Computed values

| Formula | Symmetry | Method | Result |
|---|---|---|---|
| C$_{14}$H$_{16}$N$_4$S$_2$Si | P-1 | r²SCAN+rVV10 | average net Bader charge per N atom -1.46 e; average net Bader charge per H atom 0.03 e; average net Bader charge per Si atom 3.01 e; average net Bader charge per C atom 0.17 e; average net Bader charge per S atom -0.07 e |
| Y2Cu4ZnSi3 | P-4m2 | r2SCAN | hyperbolic bandwidth 0.00 eV; average interband ε₂ between 800 and 2500 nm 30 |
| Pb4CdTe5 | I4/mmm | r²SCAN shifted to the HSE06 gap+SOC | refractive index perpendicular to the c axis at 589 nm 5.29; n$_c$(589 nm) 3.80 |
| CuZn4(TeO3)4Cl2 | P-1 | r²SCAN shifted to the HSE06 gap | absorption threshold for vertical transitions at α = 1 μm⁻¹ 3.84 eV; calculated absorption threshold measured from the band-gap energy 0.06 eV; absorption threshold for vertical transitions at α = 10 μm⁻¹ 5.97 eV; direct contribution to the absorption coefficient at 589 nm 0.00 per μm; ideal PCE at 0.5 μm absorber thickness (direct transitions only) 0.1 % |
| CaZrPd$_6$ | P4/mmm | r2SCAN | mean Ca Bader volume 11.5 Å^3; mean Zr Bader volume 12.4 Å^3; mean Pd Bader volume 18.1 Å^3 |
| Eu2IrGa3 | P63/mmc | r2SCAN | colour parameter L* 76; CIELAB red-green coordinate a* -2; b* value 4; C* 4 |
| NbRhAl$_2$ | P4/mmm | r2SCAN | formation energy from the elements -0.76 eV atom⁻¹ |
| SnCuAg₂Se₃S | Cm | r²SCAN+rVV10 | silver electric field gradient (V$_{zz}$) -4.93 ×10²¹ V/m²; asymmetry parameter of the electric field gradient at Ag 0.63; copper electric field gradient (V$_{zz}$) 1.47 ×10²¹ V/m²; asymmetry parameter of the electric field gradient at Cu 0.78; magnitude of e²qQ/h at the Cu site 7.80 MHz; highest Cu NQR frequency 4.27 MHz |
| Ca$_7$Ni$_4$Sn$_{13}$ | P4/m | r2SCAN | hyperbolic bandwidth 0.00 eV; average interband ε₂ between 800 and 2500 nm 38 |
| CuPSe$_3$ | P4$_2$/mnm | r2SCAN | NN P–Se separation 2.20 Å; NN Cu–Se separation 2.40 Å |
| La3Au2In3 | P-62m | r2SCAN | modulus of elasticity in shear 22.2 GPa; Young modulus 59.7 GPa; Poisson ratio (ν) 0.35; ρ 8.64 g/cc; K 64.2 GPa; universal anisotropy index A^U 1.1 |
| K$_2$AgFeCl$_6$ | P2$_1$/c | r²SCAN+U+rVV10 | potassium electric field gradient (V$_{zz}$) -0.66 ×10²¹ V/m²; asymmetry parameter of the electric field gradient at K 0.91; magnitude of e²qQ/h at the K site 0.961 MHz; highest K NQR frequency 0.542 MHz; silver electric field gradient (V$_{zz}$) -0.72 ×10²¹ V/m²; asymmetry parameter of the electric field gradient at Ag 0.50 |